[PBE+D3(BJ)] LiBiNF in R3m: frequency of the lowest Γ-point optical mode (negative values denote imaginary frequencies) = 59.12 1/cm
[DFT (PBE)] ordered Ge0.75Si0.25 in R-3m, #166, (0001) plane strained biaxially by +1.5%: frequency of the lowest Γ-point optical mode (negative values denote imaginary frequencies) = 53.70 1/cm
[rev-vdW-DF2] SnAl2CdO6 in P-3m1, #164, (0001) plane strained biaxially by -1.5%: frequency of the lowest Γ-point optical mode (negative values denote imaginary frequencies) = 54.02 1/cm
[PET-OMat-S (machine-learned potential)] Pb3SSeTe in P3m1: frequency of the lowest Γ-point optical mode (negative values denote imaginary frequencies) = 16.42 1/cm
[PET-OMAD-S (machine-learned potential)] Nb5TaP6 in Pmm2, #25: frequency of the lowest Γ-point optical mode (negative values denote imaginary frequencies) = 123.1 1/cm
[SevenNet-l3i5 (machine-learned potential)] MoCrCSi in R3m, #160: frequency of the lowest Γ-point optical mode (negative values denote imaginary frequencies) = 108.6 1/cm
[PET-MAD-S 1.6 (machine-learned potential)] Tl2CdGeTe4 in I-42m: frequency of the lowest Γ-point optical mode (negative values denote imaginary frequencies) = 21.41 1/cm
[MACE-MPA-0 (machine-learned potential)] Sn2HfGeO8 in Pmmm, #47: frequency of the lowest Γ-point optical mode (negative values denote imaginary frequencies) = 70.99 1/cm
[PET-OMAD-S (machine-learned potential)] LiZrPt2 in Fm-3m, at 6 GPa: frequency of the lowest Γ-point optical mode (negative values denote imaginary frequencies) = 104.4 1/cm
[MACE-MPA-0+D3(BJ) (machine-learned potential)] Hg3S2Se in P3m1, #156, at the lattice parameters of Cd3S2Se: frequency of the lowest Γ-point optical mode (negative values denote imaginary frequencies) = 13.37 1/cm
[PET-OMat-S (machine-learned potential)] Co2Pb9Ca in P6/mmm, #191: frequency of the lowest Γ-point optical mode (negative values denote imaginary frequencies) = -38.04 1/cm
[optB88-vdW] HfSi in Cmmm: frequency of the lowest Γ-point optical mode (negative values denote imaginary frequencies) = 98.03 1/cm
[DFT (PBEsol)] Al4P2AsSb in Pmm2: frequency of the lowest Γ-point optical mode (negative values denote imaginary frequencies) = 68.09 1/cm
[DFT (PBEsol)] L12 SnPd3: frequency of the lowest Γ-point optical mode (negative values denote imaginary frequencies) = 114.1 1/cm
[DFT-LDA] ordered Na0.5Li1.5S in Fd-3m, #227: frequency of the lowest Γ-point optical mode (negative values denote imaginary frequencies) = -26.53 1/cm, direction-averaged optical dielectric constant = 4.156, long-wavelength index of refraction (isotropic average) = 2.039, Δn (n_e − n_o) = 0.000
[MACE-MPA-0 (machine-learned potential)] barium zirconium sulfide (BaZrS3) in P6_3/mmc, #194: frequency of the lowest Γ-point optical mode (negative values denote imaginary frequencies) = -68.85 1/cm
[MS2] AlB2-type tungsten diboride: frequency of the lowest Γ-point optical mode (negative values denote imaginary frequencies) = 223.4 1/cm
[DFT (PBEsol)] Pb3S2Se in Immm, #71, +0.75% axial strain in the [100] direction: frequency of the lowest Γ-point optical mode (negative values denote imaginary frequencies) = 31.61 1/cm
[MACE-MPA-0+D3(BJ) (machine-learned potential)] Zr3SrBa2O9 in Cmmm, #65: frequency of the lowest Γ-point optical mode (negative values denote imaginary frequencies) = -61.30 1/cm
[PW91] ordered Sc0.5Al0.5N in R-3m, #166: frequency of the lowest Γ-point optical mode (negative values denote imaginary frequencies) = 204.0 1/cm
[DFT (PBEsol)] ordered Ca0.5Ba0.5TiO3 in P4mm, #99: frequency of the lowest Γ-point optical mode (negative values denote imaginary frequencies) = -93.45 1/cm, direction-averaged optical dielectric constant = 6.200
[PET-OMat-S (machine-learned potential)] Co2FeAl in P4/mmm, #123: frequency of the lowest Γ-point optical mode (negative values denote imaginary frequencies) = 157.1 1/cm
[SevenNet-0 (machine-learned potential)] FePtNi2 in P2/m: frequency of the lowest Γ-point optical mode (negative values denote imaginary frequencies) = 56.66 1/cm
[DFT (PBEsol)] ordered Hf0.75Zr0.25O2 in Amm2, #38: frequency of the lowest Γ-point optical mode (negative values denote imaginary frequencies) = 87.82 1/cm, direction-averaged optical dielectric constant = 5.250, long-wavelength index of refraction (isotropic average) = 2.291